1. Nb₄CoPtAl₆ in #164, -1.6% isotropic strain within the (0001) plane: DFT-r2SCAN unit cell dimension a 5.073 Å, length of lattice vector c 7.967 Å, mass density 7.364 g/cc, mean NN distance 2.579 Å, minimum first-shell distance around Al 2.423 Å, longest center-to-vertex distance in the Al coordination polyhedron 2.996 Å